DFT results

Within DFT-r2SCAN, monoclinic Ca2Pt2Al3 (space group #12) is found to have a lightness in the CIE L*a*b* color space of 77, a CIE a* of 2, a CIELAB yellow-blue coordinate b* of 4 and a CIE 1976 a,b chroma of 4. monoclinic Ta4CN (space group #12) was studied in DFT-r2SCAN, where its lightness in the CIE L*a*b* color space equals 77, its CIE a* equals 0.00, its CIELAB yellow-blue coordinate b* equals 3 and its CIE 1976 a,b chroma equals 3. Within DFT-r2SCAN, orthorhombic La5Ge2C2 (space group #55) is found to have a lightness in the CIE L*a*b* color space of 76, a CIE a* of -1, a CIELAB yellow-blue coordinate b* of 2 and a CIE 1976 a,b chroma of 2. orthorhombic MgAu2 (space group #63) was studied in DFT-r2SCAN, where its lightness in the CIE L*a*b* color space equals 93, its CIE a* equals -4, its CIELAB yellow-blue coordinate b* equals 16 and its CIE 1976 a,b chroma equals 16. Within DFT-r2SCAN, Ti4VCo5 (space group P4/mmm) is found to have a lightness in the CIE L*a*b* color space of 76, a CIE a* of 1, a CIELAB yellow-blue coordinate b* of -5 and a CIE 1976 a,b chroma of 5. orthorhombic Mg6PtCu5 (space group #65) was studied in DFT-r2SCAN, where its lightness in the CIE L*a*b* color space equals 91, its CIE a* equals -1, its CIELAB yellow-blue coordinate b* equals 2 and its CIE 1976 a,b chroma equals 3. Within DFT-r2SCAN, tetragonal Zr2ZnGa (space group #123) is found to have a lightness in the CIE L*a*b* color space of 75, a CIE a* of 2, a CIELAB yellow-blue coordinate b* of 0.00 and a CIE 1976 a,b chroma of 2. Within DFT-r2SCAN, monoclinic Ca4AuIn (space group #15) is found to have a lightness in the CIE L*a*b* color space of 85, a CIE a* of 0.00, a CIELAB yellow-blue coordinate b* of 7 and a CIE 1976 a,b chroma of 7. trigonal MnFe (space group #164) was studied in DFT-r2SCAN, where its lightness in the CIE L*a*b* color space equals 80, its CIE a* equals 1, its CIELAB yellow-blue coordinate b* equals 2 and its CIE 1976 a,b chroma equals 2. orthorhombic Pt2Cu5Al (space group #55) was studied in DFT-r2SCAN, where its lightness in the CIE L*a*b* color space equals 83, its CIE a* equals 1, its CIELAB yellow-blue coordinate b* equals 6 and its CIE 1976 a,b chroma equals 6. Within DFT-r2SCAN, monoclinic Sr2Pt2Sn (space group #15) is found to have a lightness in the CIE L*a*b* color space of 77, a CIE a* of 0.00, a CIELAB yellow-blue coordinate b* of 5 and a CIE 1976 a,b chroma of 5. triclinic Mg2In3Ga4 (space group #2) was studied in DFT-r2SCAN, where its lightness in the CIE L*a*b* color space equals 92, its CIE a* equals 0.00, its CIELAB yellow-blue coordinate b* equals 0.00 and its CIE 1976 a,b chroma equals 1. Within DFT-r2SCAN, tetragonal LaMg6Sn2 (space group #123) is found to have a lightness in the CIE L*a*b* color space of 86, a CIE a* of 0.00, a CIELAB yellow-blue coordinate b* of 0.00 and a CIE 1976 a,b chroma of 0.00. Within r2SCAN+rVV10, monoclinic Zr2TaSe6 (space group #12) is found to have a lightness in the CIE L*a*b* color space of 71, a CIE a* of -2, a CIELAB yellow-blue coordinate b* of 24 and a CIE 1976 a,b chroma of 24. Within DFT-r2SCAN, CaLa2Mg (space group P4/mmm) is found to have a lightness in the CIE L*a*b* color space of 82, a CIE a* of 2, a CIELAB yellow-blue coordinate b* of 6 and a CIE 1976 a,b chroma of 6. orthorhombic Sr2Pd2Ge3 (space group #63) was studied in DFT-r2SCAN, where its lightness in the CIE L*a*b* color space equals 69, its CIE a* equals 1, its CIELAB yellow-blue coordinate b* equals -4 and its CIE 1976 a,b chroma equals 5.